Simulation summary

## inward diffusion of C at the Sc-terminated ScSi(010) surface, axes c < a < b, 1.7 C atoms/nm², from its most stable site on the surface to that up to 2.15 Å deep
rev-vdW-DF2 results
remark: not checked against measurements; run without spin, though it may be magnetic
E_a (overall, without ZPE): 0.75 eV
ΔE_ZPE (transition state minus initial state): -0.02 eV
kinetic prefactor (300 °C): 6.4e+12 s⁻¹

## gaseous MnCp(C2H4)(CO)2, name: dicarbonyl(cyclopentadienyl)(ethylene)manganese
PBE0-D3(BJ)//ωB97X-D3(BJ) results
remark: not checked against measurements; the double hybrid and the other functionals disagree
adiabatic ionisation energy: 6.86 eV
adiabatic electron affinity (optimised anion fragmented but still loosely held together): 0.32 eV

## O vacancy close to the SiO2/Al0.25Ga0.75N interface for the two polar orientations of Al0.25Ga0.75N, 5.9 Å into the amorphous SiO2 from interface 1, the metal face, (0001), of Al0.25Ga0.75N against SiO2, total charge 0, reaction: among the atoms of Si-Si + a free H atom, a step that forms Si-H
r²SCAN results
remark: one path at one site in one model; a more direct path may be much lower; the start was held apart, and is no minimum; a doubtful saddle; no saddle lies above both ends; not checked against measurements
activation barrier in the forward direction: 0.00 eV

## amorphous SiO2 with 4.1 OH per nm², band of the Si-O stretch of OH bonded to Si (mixed with the bend of OH bonded to Si; Si-O stretch of O bonded to Hf and Si; the higher in wavenumber of 2 such; 2 modes per cell) at the reacting site before the step O-H* + (O)2Hf(C5H5)(NMe2)* → (O)3Hf(C5H5)* + HNMe2 (earlier: HfCp(NMe2)3 binds at O-H and loses NMe2 as HNMe2, then the grafted group loses NMe2 as HNMe2 to another O-H), 1.5 nm² cell
r2SCAN+rVV10 results
remark: not checked against measurements; one small patch, and a learned potential made the glass
out-of-plane IR intensity per cell: 30 km/mol

## clean Si0.5Ge0.5(001)-2×1, band of the Si-Si stretch of SiH2 bonded to two Si (mixed with the Si-Si stretch of SiH3 bonded to Si; one mode per cell) at the reacting site after the step Si2H6(g) → Si2H5* + H* (at the two atoms of one dimer (bare Si and bare Si)), 2.5 nm² cell
PBEsol results
remark: not checked against measurements; the product may have lower forms
out-of-plane IR intensity per cell: 0.3 km/mol

## gas-phase ligand exchange between Si(CH3)3(N(CH3)2) and GeH4 to give SiH(CH3)2(N(CH3)2) and GeH3CH3
ωB97X-D3(BJ) results
Si-H bond length in the first product (bond formed by the reaction): 1.49 Å
Mayer bond index for the Si-H bond formed in the first product: 0.94
Si Hirshfeld charge (first product): 0.39 e
Ge-C distance (new bond, second product): 1.95 Å
Mayer bond order between the newly bonded Ge and C atoms in the second product: 1.06
partial atomic charge of germanium in the second product (Hirshfeld method): 0.28 e

## reaction Ru(acac)3* → Ru(acac)2* + acac* on Al-terminated RuAl(100) precovered with 22.3 Ru per nm², 1.61 nm² cell, acac: acetylacetonate
harmonic transition-state theory on rev-vdW-DF2 results
remark: this method missed its lab check on clean surfaces' barriers; the barrier may be too high, as the path starts above the reactants' lowest state; the search may have missed a lower arrangement of the layer; only an estimate, as no saddle converged; may be too fast, as any rise to the separated fragments isn't counted
base-10 logarithm of the forward reaction rate constant in s⁻¹ at 200 °C: 8.1
base-10 logarithm of the forward reaction rate constant in s⁻¹ at 300 °C: 9.0
base-10 logarithm of the forward reaction rate constant in s⁻¹ at 400 °C: 9.6
log10 of the reactive uptake coefficient per gas-surface collision at T = 300 °C: 0.0

## unsupported ultrathin film of rutile-phase GeO2 (P42/mnm) consisting of 4 cation planes parallel to (110), 2×1 cell, with 2 HCl taken up on each face per 36 Å² cell
PBEsol on r2SCAN+rVV10 geometries results
remark: not checked against measurements; sensitive to the arrangement of H
vacuum-level difference ΔE_vac between the two sides (absolute value): 0.01 eV

## a-In-Ga-O (cation ratio In:Ga = 1:1), O atom (bonded to 1 In and 2 Ga at 1.87 to 2.18 Å), defect-free, quenched sample 7
r2SCAN with semicore states results
remark: such values missed their lab check; a learned potential made the glass; the sign means little, as η is near 1
nuclear quadrupole coupling constant C_Q of ¹⁷O: -4.49 MHz

## Rh(CF3C(O)CC(CF3)O)(CO)2(ads) → Rh(CO)2(ads) + CF3C(O)CC(CF3)O(ads) on Rh(211)
harmonic transition-state theory on RPBE//rev-vdW-DF2 results
remark: the barrier may be too low, as DFT didn't follow the whole path
base-10 logarithm of the forward reaction rate constant in s⁻¹ at 200 °C: 1.9
base-10 logarithm of the forward reaction rate constant in s⁻¹ at 300 °C: 3.8
base-10 logarithm of the forward reaction rate constant in s⁻¹ at 400 °C: 5.2
log10 k_b (s⁻¹ per site, unit coverages) at 300 °C: 11.1

## Mo2N [I41/amd, tetragonal], antimony substitutional on nitrogen
r²SCAN results
remark: not checked against measurements; the host's order may not be its lowest; the perfect host can distort, which makes this less sure; the ideal crystal is unstable in this method
solution energy of Sb relative to bulk Sb and N2: 8.31 eV

## reaction 3/2 [Al(N(CH3)2)3]2(g) + 2 Ni(CO)4(g) → Ni2Al3(s) + 9 CH3NCH2(g) + 8 CO(g) + 9/2 H2(g)
ωB97M-V with measured sublimation enthalpies and rev-vdW-DF2's formation energy of the solid results
remark: this method missed its lab check
ΔH_rxn(298 K): 14.35 eV

## triply charged cation [Ru(C3H4N2)3(H2O)3]³⁺ in water, octahedral, doublet, ligand bound by 3 ring N, protonated at ring N ×3; ligand, in any protonation state: imidazole
B3LYP-D4/C-PCM with no outer waters results
largest harmonic wavenumber: 3804 1/cm

## MgO [Fm-3m, cubic], Mg PKA, bonded to 6 O, 184-atom cell at 0 K, kicked along [-1 -0.88 -0.23], 42° from pointing at a bonded neighbour, on a line that passes 0.6 Å from the Mg atom 2.9 Å ahead, one trajectory after a recoil of 74 eV
PBEsol on r2SCAN geometries results
remark: not checked against measurements; may depend on the cell's size, as an interstitial ended nearer an image of its vacancy
excess energy of the relaxed damaged cell over the undamaged cell: 9.73 eV

## clean CoO(100) slab, reaction Co* + ZrCl4(g) → [1 Zr in Co's place, with 2 Cl adsorbed]* + CoCl2(g) at a top Co atom (originally bonded to 5 O), 1.42 nm² cell
RPBE//r2SCAN+rVV10 results
remark: not checked against measurements
conversion reaction energy: -1.00 eV

## reaction Mo(acac)3(g) + 3/4 (CH3)3CNH2(g) → Mo(s) + 3/4 CH3C(CH2)CH3(g) + 3/4 CH3CN(g) + 21/4 C2H4(g) + 3 CO2(g), acac: acetylacetonate
optB88-vdW//rev-vdW-DF2 results
remark: this method missed its lab check, putting depositions too far uphill
reaction energy (electronic): 5.90 eV
Δ_rG at 200 °C, p_i = 1 bar for every gas: -0.67 eV
Δ_rG at 300 °C, p_i = 1 bar for every gas: -1.91 eV
Δ_rG at 400 °C, p_i = 1 bar for every gas: -3.13 eV

## HfC [Fm-3m, cubic], yttrium substitutional on hafnium, rich limits set by the pure elements or spontaneous vacancies, ignoring other compounds
optB86b-vdW on r2SCAN geometries results
remark: not checked against measurements
Y impurity formation energy in the Hf-rich limit, referenced to bulk Y: 1.32 eV
Y impurity formation energy in the C-rich limit, referenced to bulk Y: -0.10 eV

## aqueous cleavage of the Si-C bond of Si(OH)2-CH2 in the ring Si(OH)2CH2(SiH2CH2) (a cluster model of SiC or SiCO) by acid hydrolysis with H3O⁺, 3 further explicit waters, etchant at 1 mol/L, direct path with no adduct
r2SCAN-D4/SMD//B3LYP-D4 results
remark: this method missed its lab check; probably too high, as the hydronium must stay beside the bond
complexation free energy at 25 °C (reactant complex minus separated reactants): 28.2 kJ/mol
Gibbs energy of the transition state relative to the separated reactants (Si-O forming, Si-C breaking and H transfer, 25 °C): 98.1 kJ/mol
G_rel of the product complex (25 °C, reference: infinitely separated reactants): -133.5 kJ/mol

## the gas-phase ligand exchange MoF6 + GeH4 → MoHF5 + GeH3F
r2SCAN-D4//ωB97X-D3(BJ) results
remark: not checked against measurements
enthalpy of the singlet transition state relative to the separated reactants at 298 K: 112.4 kJ/mol

## InAlP2 (P-4m2) with Si on 6.25% of the In sites (6.8×10²⁰ cm⁻³), ordered alloy, periodic array of neutral dopants, at the undoped r2SCAN lattice, no spin-orbit coupling
r²SCAN results
remark: not checked against measurements
undoped-host energy of the Γ–Z conduction valley 0.21 of the way from Γ toward Z, measured from the CBM: 0.133 eV
change on doping of the conduction-band valley energy at 0.21 from Γ to Z relative to E_C: -0.050 eV
E_C,R − E_CBM (undoped host): 0.264 eV
change on doping in the energy of the conduction valley at R relative to the band edge: -0.114 eV

## Re [P63/mmc, hexagonal], free-standing wire, 0.97 nm across and running along [2-1-10],, 14 atoms per repeat
r²SCAN results
remark: not checked against measurements
energy ΔE above the bulk crystalline phase (T = 0 K): 1.302 eV atom⁻¹
excess energy per unit nominal surface area at 0 K: 3.46 J/m2

## aqueous H2O2 etching of the Hf-O bond in a Hf(OH)3-OY(OH)2(H2O) cluster modelling doped or mixed HfO2 (O-O bond of H2O2 not broken), 3 further explicit waters, etchant at 1 mol/L, a path on which the metal first binds the new group
ωB97M-V/SMD//B3LYP-D4 results
remark: this method missed its lab check; includes the metal's uptake of water; the metal may hold too few waters; forms with a further bridge, which can be much lower, were left out
relative electronic energy of the pre-reactive complex (separated reactants set to zero): -182.8 kJ/mol
electronic energy of TS1 (Hf–O bond formation and H transfer) relative to the separated reactants: -155.8 kJ/mol
first-intermediate electronic energy (after the metal binds a new group other than water, before bond cleavage) referenced to the reactants at infinite separation: -196.3 kJ/mol
TS2 electronic energy (2 × H transfer, vs. free reactants): -163.4 kJ/mol
electronic energy of the second intermediate (bond intact, new non-water ligand on the metal) relative to separated reactants: -200.7 kJ/mol
electronic energy ΔE of the third TS (rupture of the Hf–O bond) measured from the isolated reactants: -137.4 kJ/mol

## beta-Si3N4, magnesium substitutional on silicon paired with interstitial hydrogen, net spin 1 μB at charge -2 and 0 μB at charge -3
DD-r2SCAN results
remark: one charge is never the lowest (negative U); it has rearranged away from the named sites; the pair isn't bound at some charges; such values missed their lab check
reorganization energy in charge state -2, from the optimized geometry of charge state -3: 2.21 eV
reorganization energy in charge state -3, from the optimized geometry of charge state -2: 1.92 eV

## the reaction CH3OH* → CH2OH* + H* on Ru(0001) precovered with 1.3 cod per nm², 1.59 nm² cell, cod: 1,5-cyclooctadiene
optB88-vdW//rev-vdW-DF2 results
remark: the same calculation in rev-vdW-DF2 missed its lab check on clean surfaces' barriers; the clean surface's cell may differ in width
difference in gas-referenced transition-state energy between the covered and clean surfaces (covered − clean): 0.29 eV